{"compound": "Pd8TaTi5", "space_group": "Pmmm, No. 47", "method": "r²SCAN", "ΔEf [eV atom⁻¹]": -0.55}
{"compound": "Ba4AgSbTe2", "space_group": "P4/mmm", "method": "r2SCAN+rVV10", "volume [Å3/atom]": 42.7}
{"compound": "(110) Al2CuPt surface", "space_group": "Fm-3m, No. 225", "method": "RPBE", "H adsorption energy (RPBE) [eV]": 0.17, "CO adsorption energy using the revised PBE functional of Hammer, Hansen and Nørskov [eV]": -0.34, "E_ads(H) − E_ads(CO) (RPBE) [eV]": 0.51}
{"compound": "Ga5La3O12", "space_group": "Ia-3d, No. 230", "method": "HSE", "calculated energy gap [eV]": 4.77}
{"compound": "Ga6O14Sr5", "space_group": "P21/c, No. 14", "system": "N replacing O", "method": "the study of a defect (r2SCAN, along one configuration coordinate)", "defect Huang-Rhys factor S": 23.8, "room-temperature linewidth of the acceptor emission band [eV]": 0.63}
{"compound": "MgO", "space_group": "P63/mmc, No. 194", "method": "r²SCAN", "ε∞": 3.00, "lowest optical phonon frequency at Γ [1/cm]": 76, "frequency of the highest optical mode at the Γ point (LO–TO splitting included) [1/cm]": 720, "lab value": "MgO (NaCl type, Fm-3m): electronic permittivity = 3"}
{"compound": "KY2ThSb2Te2", "space_group": "R3m", "method": "r2SCAN+rVV10", "density [g/cm^3]": 6.01, "energy above the convex hull of competing phases [meV per atom]": 27, "cohesive energy (E_coh) [eV atom⁻¹]": 4.75, "N(EF) [per eV per atom]": 0.25}
{"compound": "Sr3ZrF10", "space_group": "Cmcm", "method": "r²SCAN", "density [g/cm^3]": 4.67, "energy above the convex hull of competing phases [meV per atom]": 2, "cohesive energy (E_coh) [eV atom⁻¹]": 5.62}
{"compound": "Hf4Ru5Si", "space_group": "P4/mmm, No. 123", "system": "element: Si", "method": "r²SCAN", "E_surf for the lowest-energy termination of the most easily formed face [J/m2]": 2.13, "work function of the most stable termination of the lowest-energy surface [eV]": 5.01, "Si fraction of the lowest-energy surface in top view [%]": 39}
{"compound": "(100) ordered Ba4AgAsSe1.5S0.5 surface", "space_group": "P-4m2, No. 115", "method": "r²SCAN", "surface energy γ [J/m2]": 0.31}
{"compound": "AlAuPd2", "space_group": "P4/mmm, No. 123", "method": "r²SCAN", "volume [Å3/atom]": 15.1}
{"compound": "B2Co3Y", "space_group": "P6/mmm, No. 191", "system": "interstitial C atom", "method": "r²SCAN", "C binding energy (one added atom) [eV]": -1.45, "V(host + one C atom) − V(host) [Å3]": 5.5, "change in total cell magnetisation on addition of one carbon atom [Bohr magnetons]": 0.42}
{"compound": "B11C12N9", "space_group": "P-6m2, No. 187", "method": "r²SCAN", "total magnetic moment per atom [Bohr magnetons per atom]": 0.00}
{"compound": "RhAs2", "space_group": "P21/c", "method": "r²SCAN", "density [g/cm^3]": 8.01, "energy above the convex hull of competing phases [meV per atom]": -64, "cohesive energy (E_coh) [eV atom⁻¹]": 4.28, "lab value": "density = 8.15 g/cm³ (CoSb2 type, X-ray density, X-ray diffraction)"}
{"compound": "Hf2Ru5Ga2", "space_group": "P-3m1", "system": "(11-20) surface", "method": "r²SCAN", "remark": "on (11−20)", "r2SCAN E_act for surface dissociation of N2 (gas-phase initial state) [eV]": 0.00}
{"compound": "Bi2C2HfSc2", "space_group": "R-3m, No. 166", "method": "r2SCAN+rVV10", "interlayer slip barrier per unit area [meV/Å^2]": 0.78, "interlayer sliding barrier (at the harder gap if there are two) [meV/Å^2]": 0.78}
{"compound": "(011) AgAs2Ba4NaTe2 surface", "space_group": "Pmmn, No. 59", "method": "r2SCAN+rVV10", "surface energy γ [J/m2]": 0.57}
{"compound": "Al3Th", "space_group": "Pm-3m, No. 221", "method": "r²SCAN", "density [g/cm^3]": 6.02, "cohesive energy (E_coh) [eV atom⁻¹]": 4.48, "N(EF) [per eV per atom]": 0.482, "lab value": "Al3Th (hexagonal, P63/mmc): density = 6.14 g/cm³ (powder, experimental density; X-ray density is identical)"}
{"compound": "BeMgTe4Zn2", "space_group": "Pc, No. 7", "system": "Sb replacing Te", "method": "the study of a defect (r2SCAN, against HSE06's band edges, with one trapped carrier's self-interaction removed)", "defect formation energy for a midgap Fermi level, minimized over the allowed atomic chemical potentials [eV]": 0.37}
{"compound": "LaO4RbZr", "space_group": "P-421m, No. 113", "method": "HSE", "calculated lowest direct bandgap [eV]": 5.06}
{"compound": "Mn8Sb16O33", "space_group": "Pm", "method": "r2SCAN+U", "volume [Å3/atom]": 16.2}
{"compound": "(001) B12C2Zn surface", "space_group": "Imma, No. 74", "method": "r²SCAN", "remark": "may be polar", "surface energy γ [J/m2]": 2.40}
{"compound": "Be3Se2Te", "space_group": "Cmc21, No. 36", "method": "r2SCAN+rVV10", "B0 [GPa]": 73}
{"compound": "TiSn3O8", "space_group": "Immm", "method": "r2SCANh", "calculated energy gap [eV]": 3.48}
{"compound": "Co15LuS32Zn8", "space_group": "R-3m, No. 166", "method": "r²SCAN", "total magnetic moment per atom [Bohr magnetons per atom]": 0.00}
{"compound": "YInS2", "space_group": "C2/m", "method": "r2SCAN+rVV10", "modulus of rigidity [GPa]": 20, "Young's modulus [GPa]": 52}
{"compound": "CaCeO8V2", "space_group": "I-4m2, No. 119", "method": "HSE", "calculated energy gap [eV]": 3.35}
{"compound": "ordered Cd0.5Zn0.5Te0.25Se0.75", "space_group": "C2, No. 5", "method": "HSE", "Nv*K* for holes (HSE06)": 1.1, "minimum effective mass of holes over all directions at the HSE06 level [m₀]": 0.39, "largest principal hole effective mass (HSE06) [m₀]": 1.01, "minimum vertical separation between the two highest valence bands near the VBM (HSE06) [eV]": 0.03, "assured HSE06 complexity factor for holes": 1.1, "assured HSE06 hole DOS effective mass [m₀]": 0.62}
{"compound": "(010) mullite-type Bi2Ga4O9 surface", "method": "r2SCAN+rVV10", "remark": "about 0.8 eV less on a face of like energy; the crystal distorts in a learned potential", "electron affinity (semilocal DFT) [eV]": 2.87, "semi-local DFT ionization potential (IP) [eV]": 6.21}
{"compound": "Ca2FeNbO6", "space_group": "P21/c, No. 14", "method": "r2SCAN+U", "modulus of rigidity [GPa]": 93, "Young's modulus [GPa]": 237}
{"compound": "Br4CdPb", "space_group": "I41/a, No. 88", "method": "r2SCAN+U, scaled to measurement", "Mn²⁺ luminescence energy from r2SCAN+U [eV]": 2.35}
{"compound": "CuRaRh", "space_group": "Imma, No. 74", "method": "GGA-PBEsol", "B0 [GPa]": 83}